First-principles data

Compound & Symmetry & Functional & Bulk modulus B [GPa] \\
\hline
hexagonal Sr$_2$Co$_6$Al$_3$Ga & P-6m2 & GGA-PBEsol & 112 \\
Nb5Cu & P4/mmm & GGA-PBEsol & 182 \\
Ta8Cu & I4/mmm & GGA-PBEsol & 201 \\
monoclinic Ta$_2$VCo$_2$Ni & C2/m & HSE & 254 \\
rhombohedral Cd$_2$In$_2$O$_5$ & R3m & GGA-PBEsol & 131 \\
orthorhombic SrBiAgSe$_3$ & Cmcm & GGA-PBEsol & 49 \\
tetragonal ZrTi$_2$CuIn$_2$ & I4/mmm & PET-OMat-S (machine-learned potential) & 97 \\
tetragonal CaPdAuP$_2$ & I-4m2 & PET-OMat-S (machine-learned potential) & 96 \\
orthorhombic Ga$_3$PAsSb & Imm2 & PET-OMat-S (machine-learned potential) & 57 \\
monoclinic W$_7$Ag & C2/m & SevenNet-0 (machine-learned potential) & 286 \\
cubic Ta$_2$CrCu & Fm-3m & GGA-PBEsol & 221 \\
Zn2Si & Fm-3m & PET-OMAD-S (machine-learned potential) & 86 \\
monoclinic HfZrTaNbGe$_2$ & C2/c & SevenNet-l3i5 (machine-learned potential) & 145 \\
monoclinic SrCaSn$_2$Te$_4$ & P2/m & PET-OMat-S (machine-learned potential) & 36 \\
ordered In$_{0.2}$Ga$_{0.2}$Al$_{0.6}$As & #160 & PET-MAD-S 1.6 (machine-learned potential) & 64 \\
orthorhombic TiNb$_2$RuN$_2$ & Imm2 & SevenNet-0 (machine-learned potential) & 221 \\